Calculations on double perovskite LiLa$_2$SbO$_6$ with derived from HSE06, and from the study of self-trapping (r²SCAN, with the carrier's self-interaction removed) yield a theoretical band gap less the depth of the self-trapped hole's level of 4.05 eV.
With derived from HSE06, and from the study of self-trapping (r²SCAN, with the carrier's self-interaction removed), we obtain for triclinic Ca$_{12}$Te$_4$O$_{25}$ in P1, #1 a theoretical band gap less the depth of the self-trapped hole's level of 2.09 eV.
With derived from HSE06, and from the study of self-trapping (r²SCAN+rVV10, with the carrier's self-interaction removed), we obtain for tetragonal LiTcO$_2$F$_4$ in P-42$_1$m, #113 a theoretical band gap less the depth of the self-trapped hole's level of 1.24 eV.
Calculations on RbLiO2 in C2/m with derived from HSE06, and from the study of self-trapping (r²SCAN, with the carrier's self-interaction removed) yield a theoretical band gap less the depth of the self-trapped hole's level of 2.03 eV.
With derived from HSE06, and from the study of self-trapping (r²SCAN+rVV10, with the carrier's self-interaction removed), we obtain for monoclinic ZnWO$_4$ in P2/c, #13 a theoretical band gap less the depth of the self-trapped hole's level of 2.99 eV.
With derived from HSE06, and from the study of self-trapping (r²SCAN, with the carrier's self-interaction removed), we obtain for Rb4Nb4SbO6(B2O5)3(BO3) in P1 a theoretical band gap less the depth of the self-trapped hole's level of 2.03 eV.
With derived from HSE06, and from the study of self-trapping (r²SCAN, with the carrier's self-interaction removed), we obtain for triclinic K$_2$Mo$_2$O$_7$ in P-1, #2 a theoretical band gap less the depth of the self-trapped hole's level of 2.31 eV.
Calculations on orthorhombic Na$_2$GeO$_3$ in Cmc2$_1$, #36 with derived from HSE06, and from the study of self-trapping (r²SCAN, with the carrier's self-interaction removed) yield a theoretical band gap less the depth of the self-trapped hole's level of 2.93 eV.
Calculations on Mg2V2O7 in C2/c with derived from HSE06, and from the study of self-trapping (r²SCAN, with the carrier's self-interaction removed) yield a theoretical band gap less the depth of the self-trapped hole's level of 3.24 eV.
With derived from HSE06, and from the study of self-trapping (r²SCAN+rVV10, with the carrier's self-interaction removed), we obtain for double perovskite Cs$_2$NaInCl$_6$ a theoretical band gap less the depth of the self-trapped hole's level of 2.04 eV.
Calculations on orthorhombic Cs$_3$TaO$_4$ in Pmmn, #59 with derived from HSE06, and from the study of self-trapping (r²SCAN+rVV10, with the carrier's self-interaction removed) yield a theoretical band gap less the depth of the self-trapped hole's level of 4.00 eV.